Calculated properties

1. FeMn₂PtNi₄ (space group Pmmm, No. 47): DFT (PBEsol) (remark: not the ground state; doubtful: it relaxed to a cell whose proportions differ from the given one's by over 8%) E_f -0.08 eV atom⁻¹
2. ZrTiSi2Se2 (space group P4mm): SOGGA E_f -1.11 eV atom⁻¹